Simulation summary

formula	symmetry	theory	result
NiSbAs	P213	r2SCAN meta-GGA	formation energy -0.20 eV/atom
B2TeF6	C2	r2SCAN+rVV10	shear modulus 7 GPa; Young's modulus 17 GPa